Computed values

tetragonal MgMn2S4 [I41/amd] was studied in DFT (r2SCAN), where its nearest-neighbour Mn–S distance equals 2.36 Å and its nearest-neighbour Mg–S distance equals 2.44 Å.